Calculated properties

We ran HSE06 on Co2Ni7 (P-31m, no. 162) and found that its theoretical VBM–CBM gap is 0.00 eV.
When the (001) Rb2Se5V surface (C2, no. 5) (film thickness 14.8 Å) is calculated with r2SCAN (remark: not the ground state), the ⟨dNN⟩ is 2.608 Å, the z_max − z_min of the slab's atomic positions is 13.63 Å and the shortest nearest-neighbor distance is 2.229 Å.